We ran DFT (r2SCAN) on the Y-Ni-Sn compound YNiSn2 (#63) and found that its electrons per atom (filled shells, Y 4d) is 2.1, its band centre from the Fermi level (filled shells, Y 4d) is -2.44 eV, its electrons per atom (filled shells, Ni 3d) is 9.0, its band centre from the Fermi level (filled shells, Ni 3d) is -2.10 eV, its electrons per atom (filled shells, Sn 5s) is 1.3 and its band centre from the Fermi level (filled shells, Sn 5s) is -8.19 eV.
When Sr2Ir3PdSi4 (strontium iridium palladium silicide) (#115) is calculated with DFT (r2SCAN), the electrons per atom (filled shells, Ir 5d) is 8.2, the band centre from the Fermi level (filled shells, Ir 5d) is -3.23 eV, the electrons per atom (filled shells, Pd 4d) is 9.3, the band centre from the Fermi level (filled shells, Pd 4d) is -4.19 eV, the electrons per atom (filled shells, Si 3p) is 2.9 and the band centre from the Fermi level (filled shells, Si 3p) is -3.89 eV.
When gamma-ZrH is calculated with DFT (r2SCAN), the electrons per atom (filled shells, Zr 4d) is 3.1, the band centre from the Fermi level (filled shells, Zr 4d) is -2.00 eV, the electrons per atom (filled shells, H 1s) is 1.1 and the band centre from the Fermi level (filled shells, H 1s) is -6.15 eV.
We ran r2SCAN+U+rVV10 on NiSnF4 (nickel tin fluoride) (#5) and found that its electrons per atom (filled shells, Ni 3d) is 8.1, its band centre from the valence band top (filled shells, Ni 3d) is -2.70 eV, its electrons per atom (filled shells, Sn 5s) is 1.7, its band centre from the valence band top (filled shells, Sn 5s) is -3.63 eV, its electrons per atom (filled shells, Sn 5p) is 0.9 and its band centre from the valence band top (filled shells, Sn 5p) is -3.91 eV.
When the Zr-Mn-Ga compound Zr3MnGa3 (#12) is calculated with DFT (r2SCAN), the electrons per atom (filled shells, Ga 4p) is 2.5 and the band centre from the Fermi level (filled shells, Ga 4p) is -2.35 eV.
When the La-Ni-In compound La2Ni4In3 (#64) is calculated with DFT (r2SCAN), the electrons per atom (filled shells, In 5s) is 1.1, the band centre from the Fermi level (filled shells, In 5s) is -6.01 eV, the electrons per atom (filled shells, In 5p) is 2.3 and the band centre from the Fermi level (filled shells, In 5p) is -2.70 eV.
When Y3MgIn4Te8 (R-3m) is calculated with r2SCAN+rVV10, the electrons per atom (filled shells, Y 4d) is 1.9, the electrons per atom (filled shells, In 5s) is 1.8, the band centre from the Fermi level (filled shells, In 5s) is -3.44 eV, the electrons per atom (filled shells, In 5p) is 1.2, the electrons per atom (filled shells, Te 5s) is 1.7 and the band centre from the Fermi level (filled shells, Te 5s) is -11.01 eV.
We ran DFT (r2SCAN) on Y3Rh9Sn3As2 (yttrium rhodium tin arsenide) (#189) and found that its electrons per atom (filled shells, Sn 5p) is 2.6, its band centre from the Fermi level (filled shells, Sn 5p) is -3.82 eV, its electrons per atom (filled shells, As 4s) is 1.5, its band centre from the Fermi level (filled shells, As 4s) is -12.96 eV, its electrons per atom (filled shells, As 4p) is 3.4 and its band centre from the Fermi level (filled shells, As 4p) is -5.41 eV.
We ran DFT (r2SCAN) on the La-Sn compound LaSn (#63) and found that its electrons per atom (filled shells, La 5d) is 2.2, its band centre from the Fermi level (filled shells, La 5d) is -1.70 eV, its electrons per atom (filled shells, La 4f) is 0.1, its band centre from the Fermi level (filled shells, La 4f) is -1.34 eV, its electrons per atom (filled shells, Sn 5s) is 1.4 and its band centre from the Fermi level (filled shells, Sn 5s) is -7.28 eV.
When C18H12F2O6 (#14) is calculated with r2SCAN+rVV10, the electrons per atom (filled shells, C 2p) is 2.6, the band centre from the valence band top (filled shells, C 2p) is -4.96 eV, the electrons per atom (filled shells, H 1s) is 0.7, the band centre from the valence band top (filled shells, H 1s) is -5.82 eV, the electrons per atom (filled shells, O 2p) is 4.4 and the band centre from the valence band top (filled shells, O 2p) is -4.67 eV.
When ψ-In2Au3 is calculated with DFT (r2SCAN), the electrons per atom (filled shells, Au 5d) is 9.6, the band centre from the Fermi level (filled shells, Au 5d) is -4.84 eV, the electrons per atom (filled shells, In 5s) is 1.3, the band centre from the Fermi level (filled shells, In 5s) is -5.83 eV, the electrons per atom (filled shells, In 5p) is 2.2 and the band centre from the Fermi level (filled shells, In 5p) is -3.78 eV.
We ran DFT (r2SCAN) on La5ZnAl4 (P4/mmm) and found that its electrons per atom (filled shells, La 5d) is 2.4, its band centre from the Fermi level (filled shells, La 5d) is -1.75 eV, its electrons per atom (filled shells, La 4f) is 0.2, its band centre from the Fermi level (filled shells, La 4f) is -0.90 eV, its electrons per atom (filled shells, Zn 3d) is 9.9 and its band centre from the Fermi level (filled shells, Zn 3d) is -7.12 eV.